First-principles data

[PET-MAD-S 1.6 (machine-learned potential)] Zn4Ta2O9 in P-3c1: volume = 10.9 Å³/atom
[rVV10] In4S3Te3 in C2/m: density of states within about 0.2 eV of the Fermi level = 0.193 states/eV per atom
[PBEsol+D3] 2H-GaSb: lowest optical phonon at the zone centre (negative if imaginary) = 33.77 cm⁻¹
[PBEsol] B2 VFe, on the lattice of VRu (remark: doubtful): net magnetic moment = 0.43 μB/atom; vs measured: unstrained VFe (CuZn type, Pm-3m): saturation moment per atom 0.49 μB (0 K, ordered state)
[r2SCAN+rVV10] BaAl4 in I4/mmm: density of states within about 0.2 eV of the Fermi level = 0.243 states/eV per atom
[PBEsol] SiGe in P6_3mc, -4.5% biaxial strain in the (0001) plane: lowest optical phonon at the zone centre (negative if imaginary) = 47.73 cm⁻¹
[r2SCAN] RuCo3Si8 in R-3m, +2.4% biaxial strain in the (0001) plane, other dimensions held: density of states within about 0.4 eV of the Fermi level = 0.366 states/eV per atom, energy relative to the unstrained cell = 19.48 meV/atom, mean in-plane stress, positive in tension = 9.421 GPa
[PBE] HfTiSi2 in Cmmm: formation energy = -0.47 eV/atom
[Stillinger-Weber (force field)] Zn3HgSe4 in Pm, -1.5% biaxial strain in the (010) plane: energy relative to the unstrained cell = 3.646 meV/atom, mean in-plane stress, positive in tension = -1.639 GPa
[LDA] TaVS5 in Pm, at 3 GPa: density of states within about 0.2 eV of the Fermi level = 0.426 states/eV per atom
[PBE0@PBE] CsSrCl3 in P1, on the lattice of CsSrBr3: calculated smallest direct gap = 6.820 eV
[LAK] cubic HfO2 in Fm-3m: formation energy = -3.85 eV/atom; vs measured: HfO2 (phase not stated): formation enthalpy -1147.7 kJ/mol, or -3.965 eV/atom